First-principles data

compound & space group & system & theory & remark & result \\
\hline
orthorhombic LaLu$_3$Ni$_4$Sn$_2$ & Amm2, orthorhombic & - & PET-OMat-S (machine-learned potential) & - & G$_H$ 37.44 GPa; E$_{Hill}$ 97.95 GPa; highest zone-center phonon frequency of the computed cell 198.7 cm⁻¹; E$_{mix}$ (ref. La$_2$Ni$_2$Sn and Lu$_2$Ni$_2$Sn, both P4/mbm) 17.48 meV/atom; VRH Poisson's ratio 0.308; aggregate compressional wave velocity V$_P$ 3.748 km/s \\
monoclinic Sc$_5$BiTe$_4$ & C2/m, monoclinic & Te-site S (S$_{Te}$) (site 1 of 2), 1 in 12 & PET-OMat-S (machine-learned potential) & - & substitutional energy -1.8 eV \\
orthorhombic WTiC$_2$ & Pmm2, orthorhombic & neutral W vacancy (V$_{W}$), 32-atom cell, from the pure elements & PBEsol & - & formation energy E$_f$ 4.7 eV \\
arsenopyrite-type FeAsSe (010) & - & 11.6 Å film & HLE16 & - & conduction band minimum below the vacuum level 5.7 eV \\
triclinic In$_4$AlP$_2$As$_3$ & P1, triclinic & In-site Sn (Sn$_{In}$) (site 2 of 4), 1 in 12 & HLE16 & - & computed widest band gap in the vicinity of the Fermi level 0.482 eV; computed energy of the lowest unoccupied state relative to the highest occupied state 0.000 eV \\
orthorhombic TaPtSe$_5$ & Cmcm, orthorhombic & two-dimensional (2D) nanosheet, 1 layer & r2SCAN+D3(BJ) & - & cleavage energy E$_{cl}$ 0.4 J/m² \\
cubic Y$_2$Ir$_6$B & Fm$\bar{3}$m, cubic & - & r2SCAN+rVV10 & - & density of states N(E) averaged over approximately E$_F$ ± 0.4 eV 0.464 states/eV per atom \\
monoclinic Pt$_5$PdGe$_2$Si & Cm, monoclinic & neutral Pt antisite on the Ge site (Pt$_{Ge}$), 27-atom cell & r²SCAN & - & density of states N(E) averaged over approximately E$_F$ ± 0.4 eV 0.382 states/eV per atom \\
monoclinic RbKAgP & P2$_1$/m, monoclinic & - & HSE06 & - & computed widest band gap in the vicinity of the Fermi level 1.825 eV; computed energy of the lowest unoccupied state relative to the highest occupied state 1.825 eV \\
tetragonal Ag$_2$AuNTe$_4$ & P$\bar{4}$2$_1$m, tetragonal & - & PET-MAD-S 1.6 (machine-learned potential) & doubtful: it relaxed to a cell whose proportions differ from the given one's by over 8% & ΔH$_f$ 0.3 eV/atom \\
cubic RhPt$_3$ (111) & Pm$\bar{3}$m, cubic & 9.0 Å film & WC & doubtful & density of states N(E) averaged over approximately E$_F$ ± 0.2 eV 2.024 states/eV per atom \\
tetragonal Sc$_3$Rh$_2$Al (110) & P4/mmm, tetragonal & 6.8 Å film & HSE06 & - & electron work function 4.0 eV \\
tetragonal Ga$_2$Te$_5$ & I4/m, tetragonal & Ga-site Hg (Hg$_{Ga}$), 1 in 16 & PET-OMat-S (machine-learned potential) & - & substitutional energy 0.9 eV \\
tetragonal Ta$_3$Mo$_2$ & I4/mmm, tetragonal & Mo-site vanadium, 1 in 10 & PBEsol & - & density of states N(E) averaged over approximately E$_F$ ± 0.4 eV 0.937 states/eV per atom \\
triclinic La$_4$GeP$_2$Se & P$\bar{1}$, triclinic & - & PBEsol & - & lattice constant a 8.513 Å; lattice constant b 8.540 Å; lattice constant c 8.545 Å; ρ 5.793 g/cm3; mean nearest-neighbour distance 2.995 Å; average distance d$_{avg}$ from Ge to the 6 nearest atoms 3.027 Å \\
trigonal YZr$_3$Al$_8$ & P3m1, trigonal & neutral Al vacancy (V$_{Al}$) (site 2 of 4), 36-atom cell, from the pure elements & WC & doubtful: it includes the strain energy of another functional's geometry & formation energy E$_f$ 2.5 eV \\
rhombohedral ScZr$_3$Co$_8$ & R3m, rhombohedral & Sc-site Lu (Lu$_{Sc}$), 1 in 4 & r²SCAN & - & substitutional energy 0.3 eV \\
rhombohedral Ir$_2$Cu$_3$ & R$\bar{3}$m, rhombohedral & - & r2SCAN+SOC & doubtful: it includes the strain energy of another functional's geometry & ΔH$_f$ 0.1 eV/atom \\
orthorhombic Hf$_3$TaSiGe & Aem2, orthorhombic & - & MS-PBEl & - & volume 18 Å³/atom \\
orthorhombic Fe$_2$CoPtB$_2$ (110) & Fmm2, orthorhombic & 5.5 Å film & HISS & doubtful: the run may have ended in a false, metastable or unconverged electronic or spin state & net spin moment 1.2 μ_B/atom \\
FeIr3 & Pm-3m & Ni substituting for Fe, 1 in 8 & r²SCAN & - & density of states N(E) averaged over approximately E$_F$ ± 0.4 eV 0.946 states/eV per atom; degree of spin polarisation around E$_F$ 15.11 %; net μ$_{spin}$ per cell 27.53 Bohr magnetons; largest local magnetic moment (spin contribution) 3.281 Bohr magnetons \\
CdZn2Te3 & Cc & Cu substituting for Cd, 1 in 6 & PBEsol & - & substitutional energy 1.1 eV \\
A-type Y$_2$O$_3$ & - & O-site P (P$_{O}$) (6-fold site), 1 in 18 & PBEsol & - & net μ$_{spin}$ per cell 1 Bohr magnetons \\
hexagonal YHBrI & P$\bar{6}$m2, hexagonal & neutral I vacancy (V$_{I}$), 32-atom cell & r2SCAN50 & doubtful & computed widest band gap in the vicinity of the Fermi level 3.257 eV \\